Pd2Au2Zn (space group I4/mmm) by r2SCAN+SOC -> E_form -0.33 eV/atom
InAlO2 (space group P63/mmc, no. 194) by DFT (PBEsol) -> E_form -2.26 eV/atom
CdZn3SeTe3 (space group Amm2) by r2SCAN+SOC -> E_form -0.61 eV/atom
TiWP2 (space group P-3m1) by hybrid DFT (HSE06) -> E_form -0.84 eV/atom